Calculated properties

Crystal	Space group	System	Theory	Calculated bandgap energy [eV]	experiment
Ta₃Hf₂N₄	P3̄m1, #164	-	WC	0.0	-
Ga₃Sc₂YN₆	Cm, #8	-	HSE06	2.1	-
Au₂Ag₅	I4/mmm, #139	(100) in-plane biaxial strain of +2%, no out-of-plane cell relaxation	HSE06	0.0	-
Pb₄AtI₇	Cm, #8	-	r²SCAN+rVV10	2.5	-
Li3NbS2Se2	Cmm2	-	HSE06	3.4	-
ZnPb₄S₂Se₃	R3̄m, #166	-	HSE06	0.6	-
Fe2NiSn	P4/mmm	on the lattice of Ir2NiSn	HISS	0.0	-
Sn₂Al₂Co	C2/m, #12	-	PBEsol	0.0	-
platinum monogermanide	P6̄m2, #187	-	LDA+SOC	0.0	PtGe (phase not stated): band gap = 0 eV (a metal, no gap)
Bi₂GaTi₃Zr₃	P6̄2m, #189	+0.8% (0001) biaxial strain	PBEsol+DMFT	0.0	-
PdRuGe₂Si₂	R3̄m, #166	-	SCAN	0.0	-
C8H7SbO2	P21	-	PBE0+SOC	3.9	-